a substrate-free ZrO2 film 6 cation layers thick, cut parallel to the (100) plane of the non-polar Pbcn crystal (indexing cell 5.0 Å × 5.6 Å × 5.2 Å, H2O uptake of 2 per 29 Å² per side) was studied in one-shot HSE06 on r²SCAN+rVV10 orbitals and geometries (remark: the same calculation in r2SCAN+rVV10 missed its lab check; the Pbcn crystal isn't quite a minimum; the bare film is only metastable), where its E_ads per H2O on the clean slab (negative if exothermic) equals -1.803 eV. A C atom (in C8H13Pt; bonded to H and 2 C, and to 2 W of the surface; one of 2 alike) of reacted Pt(MeCp)Me3 (split into C8H13Pt (on W) and CH3 (on W)) on bare W(110) slab (coverage 0.88 × 10¹⁴ cm⁻²) was studied in r²SCAN ΔSCF on r²SCAN+rVV10 geometries (remark: not checked against measurements; other products may be lower), where its core-level C 1s binding-energy shift (relative to C bonded to H, 2 C and Pt in gaseous Pt(MeCp)Me3, a mean over 4 such atoms, after adding the adsorbate-free surface's work function) equals -0.89 eV, its initial-state part of the C 1s shift (relative to C bonded to H, 2 C and Pt in gaseous Pt(MeCp)Me3, a mean over 4 such atoms, after adding the adsorbate-free surface's work function) equals 1.55 eV and its final-state (screening) part of the C 1s shift (relative to C bonded to H, 2 C and Pt in gaseous Pt(MeCp)Me3, a mean over 4 such atoms, after adding the adsorbate-free surface's work function) equals -2.44 eV. Within r²SCAN on r²SCAN+rVV10 geometries, one N2 molecule in a-GeSe2 (remark: not checked against measurements; a learned potential made the glass; in some cells counted from a lower form of the glass) is found to have a ΔE_sol (free gas → lowest-energy site, negative if exothermic, median over 5 cells) of 0.02 eV. Within rev-vdW-DF2, Zr in place of one Ni atom in the top plane of the ferromagnetic Ni(111) surface (remark: this method missed its lab check on pure metals) is found to have a substitution energy ΔE_sub (Zr source: solid Zr, Ni sink: bulk ferromagnetic Ni) of -1.62 eV and a ΔE_seg (this site minus the equivalent site at 4.0 Å depth) of -0.73 eV. Within harmonic transition-state theory on optB88-vdW//rev-vdW-DF2, H abstraction from NH3* forming NH2* and H* on Mo(110) functionalized with 1.7 acac per nm² (1.75 nm² cell, acac: acetylacetonate) (remark: the same calculation in rev-vdW-DF2 missed its lab check on clean surfaces' barriers; the search may have missed a lower arrangement of the layer; any barrier to entering the layer is left out) is found to have a log10 γ (reaction probability per gas-phase collision with the surface, no blocking by the layer, 300 °C) of -1.8. a Ge dangling bond (backed by two Si and one Ge) near the interface of SiO2 on relaxed Si0.75Ge0.25(001) (0.9 Å into the Si0.75Ge0.25 from interface 1, total charge 0, reaction: Ge• + H2O → Ge-OH + H) was studied in LC-ωPBE (remark: one path at one site in one model; the released atom ends up bonded, not free; an end point may not be fully relaxed; not checked against measurements), where its relative energy of the initial state (zero: separated neutral dangling bond and H2O gas molecule) equals 0.36 eV, its energy of the transition state with respect to the neutral dangling bond plus free H2O equals 1.32 eV and its formation energy of the final state from the neutral dangling bond and gas-phase H2O equals 0.45 eV. Within ωB97M-V/SMD//B3LYP-D4 with 12 explicit outer waters, [TiO(OH)4]²⁻(aq) + C6H6O(aq) ⇌ [TiO(C6H5O)(OH)3]²⁻(aq) + H2O (ligand, in any protonation state: phenolate) (remark: not checked against measurements, and ωB97M-V/SMD's mean absolute error on binding constants is 2.5 log units) is found to have a log_10 K (25 °C) of 1.4 and a standard reaction free energy ΔG° at 25 °C of -8.2 kJ mol⁻¹. A manganese-for-aluminum substitution (MnAl) in rhombohedral LAO (space group No. 167) (M_tot = 4 μ_B at q = 0, M_tot = 5 μ_B at q = -1) was studied in DD-r²SCAN, where its configuration coordinate displacement ΔQ for the 0/-1 transition equals 2.56 amu^½ Å and its peak atomic displacement for the 0/-1 charge-state pair equals 0.16 Å. Within rev-vdW-DF2, the reaction Rh(acac)(CO)2* → Rh(CO)2* + acac* on Rh(211) precovered with 1.7 acac per nm² (1.78 nm² cell, acac: acetylacetonate) (remark: this method missed its lab check on clean surfaces' barriers) is found to have a forward barrier Ea,fwd, referenced to the adsorbed reactant of 0.56 eV. The reaction O-H* + AlH3(NEtMe2) → O-AlH2(NEtMe2)* + H2 (first ligand exchange) on (101) surface of α-cristobalite SiO2 with 4.9 Q³ silanols per nm² (in-plane supercell area of 1.63 nm²) was studied in HSE06-D3(BJ)//r²SCAN+rVV10 (remark: not checked against measurements), where its pre-reaction adsorption energy (negative = energetically favorable) equals -0.96 eV, its reaction energy from separated reactants to separated products equals -2.16 eV, its net energy change for adsorption plus surface reaction, starting from separated reactants and excluding product desorption equals -2.26 eV and its energy cost of releasing the product molecule from the surface into the gas phase equals 0.10 eV. Within r²SCAN+rVV10, a cluster of 6 silver atoms on an octahedrally coordinated (1T) SnS2 monolayer (most stable 3D or vertical isomer) is found to have a minimum Ag–Ag distance within the cluster of 2.68 Å, a shortest distance to a surface S atom of 2.49 Å, a net Bader charge of the cluster of 1.09 e, a Hirshfeld net spin population N↑ − N↓ of the cluster of 0.0 μ_B and an adhesion energy of the cluster to the support, without cluster relaxation energy (positive = attractive) of 4.33 eV. A defect pair of an oxygen-for-nitrogen substitution and a titanium-for-aluminum substitution (ON–TiAl) in 2H-aluminum nitride (charge -1, spin 3/2, about C1 symmetry, nucleus: Ti with 3 N at 2.06 to 2.21 Å and 1 O at 2.16 Å, part of the defect and with the most spin) was studied in PBEsol on HSE06 geometries (remark: transition-metal guests' couplings missed their lab check; much of the isotropic part may be the PAW potential's error; the orbital term is left out, and may be large), where its isotropic hyperfine parameter a for ⁴⁷Ti equals 4.86 MHz. A Ga atom (bonded to 4 O; 3.38 Å from the defect) at interstitial H (charge +1; as a hydroxyl; nearest metals Ga at 2.2 Å, Ga at 2.4 Å, Ga at 2.5 Å, In at 2.9 Å and Ga at 3.3 Å) in amorphous In-Ga oxide (In:Ga = 1:2) was studied in LAK on r²SCAN geometries (remark: such values missed their lab check; a learned potential made the glass), where its gallium-71 quadrupolar coupling C_Q equals 8.5 MHz. Within r2SCAN, N_O point defect close to the interface of amorphous Al2O3 on amorphous InGaZn4O7 (0.3 Å into the amorphous Al2O3 from interface 1, at a site bonded to 1 Al + 1 Ga + 2 Zn, Fermi level at the VBM of amorphous InGaZn4O7, against N2 molecules and O2 molecules) (remark: one site in one model; includes a wider rearrangement of the stack; not checked against measurements) is found to have a defect formation energy in charge state 0 of 4.62 eV. a regular Ge-Ge bond with added 2 H near the interface of nitrided GeO2 on Ge(001) (1.1 Å into the Ge from interface 2) was studied in HSE06 (remark: one site in one model; the passivant doesn't stay bonded at the defect; its depth differs with its charge; this method missed its lab check), where its isotropic Ge-73 hyperfine coupling constant of the atom with the largest spin density, charge state +3 equals -205.9 MHz. The etch step *TiBr + HBr(g) → *TiBr-Br + H (on 1 O) (HBr splitting its H-Br bond; once the site has reacted with 1 HBr) on pristine TiO2-terminated (001) facet of SrTiO3 in its tetragonal phase (surface area of 1.21 nm² per cell) was studied in rev-vdW-DF2//r²SCAN+rVV10 (remark: not checked against measurements; other bonds change too), where its energy change from the separated reactants to the product equals -1.54 eV. Within HSE06, a tantalum-for-scandium substitution (TaSc) in cubic scandia (space group No. 206) (substitutional on Wyckoff letter d (multiplicity 24), surrounded by 6 oxygen atoms averaging 2.12 Å away) (remark: spin-orbit coupling matters here, and is left out; less sure for a partly filled d or f shell; a charge may not be stable; the host's gap may be too narrow) is found to have a (+2/+1) level relative to the valence band maximum of 4.66 eV, a (+2/+1) level's depth below the conduction band minimum of 1.06 eV, a (+1/0) level relative to the valence band maximum of 4.82 eV, a (+1/0) level's depth below the conduction band minimum of 0.90 eV, a (-1/-2) level relative to the valence band maximum of 5.60 eV and a (-1/-2) level's depth below the conduction band minimum of 0.12 eV. The recoil ejection of SiBr from the surface of HBr-modified Si(100) (3.4 HBr nm⁻² added to the bare p(2×2) buckled-dimer surface) (SiBr group with 3 Si–Si bonds to the solid and its Si at 2.07 Å below the outermost atom, launched as a whole along the outward normal, 1.18 nm² surface cell, T = 0 K) was studied in HSE06 on r²SCAN geometries (remark: the same calculation in r2SCAN missed its lab check on differences between elements' cohesive energies), where its single-point removal energy of neutral SiBr with no geometry optimization equals 6.47 eV. Within r2SCAN, an In atom (bonded to 6 O; 3.48 Å from the defect) at an O vacancy holding two H (charge 0; as two H on metals; the missing O was bonded to 1 In and 2 Ga; nearest metals Ga at 2.0 Å, In at 2.1 Å, Ga at 2.5 Å, In at 3.0 Å and Ga at 3.4 Å) in amorphous mixed oxide of indium, gallium and zinc in the atomic proportions 2:3:1 (remark: not checked against measurements; a learned potential made the glass; with the core hole its sign may differ) is found to have an In 1s binding energy shift in the initial-state approximation, relative to the In mean in the pristine film of 0.21 eV and an initial-state chemical shift of the In 1s XPS binding energy from the same atom's defect-free value of 0.12 eV. Within ωB97M-V//ωB97X-D3(BJ), the gas-phase protolysis PtF6 + CH3OH → Pt(CH3O)F5 + HF (remark: this method missed its lab check on transition metals' reaction enthalpies; a species has a lower, rearranged form; strong spin-orbit coupling is left out) is found to have a molar reaction enthalpy ΔrH at T = 298 K of -162.6 kJ mol⁻¹, a ΔGr at 1 bar and 100 °C of -163.7 kJ mol⁻¹, a ΔGr at 1 bar and 200 °C of -164.1 kJ mol⁻¹, a ΔGr at 1 bar and 300 °C of -164.9 kJ mol⁻¹ and a ΔGr at 1 bar and 400 °C of -165.8 kJ mol⁻¹. interstitial H near the interface of HfSiO4 on Si(001) (0.2 Å into the amorphous HfSiO4 from interface 1, the upper (001) face of Si against HfSiO4, bonded to 1 Hf + 1 Si at charge +1, bonded to 1 Si at charge -1, Fermi level at the VBM of Si, against H2 molecules) was studied in HISS (remark: one site in one model; its rebonding leaves an atom further out short of a bond; not checked against measurements), where its defect formation energy in charge state 0 equals 1.09 eV. A surface Ta atom (bonded to 5 N, and to N of the adsorbate; 0.6 Å below the adsorbate-free surface's top heavy atom; one of 2 alike) beside intact adsorbed SiH2(NEt2)2 on clean (100) facet of the cubic polymorph of TaN (distorted structure) (coverage 0.65 × 10¹⁴ cm⁻²) was studied in r²SCAN+rVV10 (remark: the thin slab distorts; the surface is metastable, as it has a lower form), where its distance from Ta to its nearest bonded N neighbour equals 2.14 Å, its longest Ta–N bond length equals 2.39 Å and its interatomic distance of the Ta-N bond (substrate to adsorbate) equals 2.49 Å. gaseous AsH2Et (name: ethylarsine) was studied in binary-encounter-Bethe (BEB) theory on G0W0 levels//ωB97X-D3(BJ) (remark: not checked against measurements), where its incident electron energy at maximum ionization cross section equals 65 eV. An ordered monolayer of the thiol C4H10S (R-SH → RS* + ½ H2, R = butyl) on clean TiC(100) surface (3.57 molecules/nm², 1 per cell) was studied in BEEF-vdW on rev-vdW-DF2 geometries (remark: not checked against measurements), where its per-molecule reaction energy ΔEr (from the uncoated surface and gaseous reactant, ΔEr < 0 favorable) equals -0.68 eV and its WF of the uncoated surface equals 4.66 eV.